{"compound": "underdense amorphous InGaZnO₄ of density 5.24 g/cm³", "system": "O atom (bonded to 1 In and 3 Zn; 2.88 Å from the defect) at interstitial H (charge -1; as H on metal; nearest metals Zn at 1.6 Å, Zn at 1.7 Å, In at 3.3 Å, Zn at 3.4 Å and Zn at 3.4 Å)", "method": "r2SCAN", "remark": "not checked against measurements; a learned potential made the glass; usually not the lowest form at this charge; without the cell's charged background, about 0.2 eV higher per unit of positive charge; with the core hole its sign may differ", "initial-state O 1s binding-energy shift (relative to its element's mean in the defect-free film) [eV]": 0.22, "initial-state O 1s binding-energy shift (relative to the same atom without the defect) [eV]": -0.04}